formula; space group; observed; functional; remark; enthalpy of formation [eV/atom]
Au3BiTe4; I4/mmm; -; r2SCAN; -; 0.00
ordered In0.8Al0.2P0.2As0.8; Imm2; -; vdW-DF2; -; -0.30
AuCu8; I4/mmm; -; r2SCAN; -; -0.01
HgPbF6; R-3; -; SevenNet-0 (machine-learned potential); doubtful: it relaxed to a cell whose proportions differ from the given one's by over 8%; -1.71
Sc2Y2GaSb5; R-3m; -; r2SCAN+SOC; doubtful: it includes the strain energy of another functional's geometry; -0.91
LiCoAs2O7; C2; -; PBE+U; -; -1.69
Sc4Po3Te; Pm-3m; -; PBEsol; -; -0.86
Cu3ClI2; Imm2; -; LDA; doubtful: it includes the strain energy of another functional's geometry; -0.41
PtSn; Pm-3m; PtSn (NiAs type, P63/mmc): formation enthalpy -117 kJ/mol (298 K); MS0; -; -0.21
Hf3Zr2VN6; P3m1; -; HSE06; -; -1.57
ordered NbSe0.75S1.25; P3m1; -; rVV10; -; -1.01
γ-Cu3Sn; -; Cu3Sn (ε): formation enthalpy -0.0777 eV/atom; MACE-MPA-0 (machine-learned potential); -; 0.06
Ti3Fe4Sn; P4/mmm; -; PBEsol; -; -0.35
Mn5Fe; Cm; -; PET-OMat-S (machine-learned potential); -; -0.02
Au2SiTe3; Cm; -; optB88-vdW; doubtful: it includes the strain energy of another functional's geometry; 0.12
NbV2P; Cmcm; -; PET-MAD-S 1.6 (machine-learned potential); -; -0.77
NpCuAsO; P4/nmm; -; MACE-MPA-0 (machine-learned potential); -; -1.54
Cr3Ir13; Amm2; -; r2SCAN; doubtful; -0.12
ordered In0.4Al0.6As0.6Sb0.4; Imm2; -; AM05; doubtful: it includes the strain energy of another functional's geometry; -0.21
Pt3Pd4Ge4; P3m1; -; r2SCAN; -; -0.37
BaMoF6; R-3; -; r2SCAN; doubtful: it includes the strain energy of another functional's geometry; -3.26
BaScCoO6; P312; -; PBEsol; -; -1.70
NbMo3Se5Te3; P3m1; -; r2SCAN+D3(BJ); -; -0.61
ordered Hf0.5Zr0.5Pd6In; I4/mmm; -; r2SCAN; -; -0.72